HSE06 hybrid DFT run on AlInAsP [Pm, monoclinic] finished: calculated electronic band gap = 1.7 eV
GW (G₀W₀@LDA) run on ordered In₀.₅Al₀.₅Sb [P-4m2, tetragonal] finished: calculated electronic band gap = 0.9 eV